First-principles data

We ran mBEEF on CrBiO4 [C2/c] and found that its magnetic moment per atom is 0.17 μB/atom.